DFT results

HgMgS2 in R-3m
functional: SevenNet-0 (machine-learned potential)
volume: 24.8 Å³/atom

AlAs3GaIn2P in Cm
functional: B3PW91
calculated energy gap: 1.55 eV